Computed values

We ran r²SCAN+rVV10 on a neutral Ba vacancy in Ba2CoWO6 in Fm-3m (30-atom cell) and found that its total spin moment per cell is 11 μ_B and its largest atomic spin magnetic moment is 3.004 μ_B.